Calculated properties

With rSCAN, we obtain for Cd1 F6 Mn1 Pb1 (space group P312, no. 149) a directionally averaged hole effective mass (harmonic mean) of 3.293 mₑ and a maximum local spin moment of 4.599 Bohr magnetons.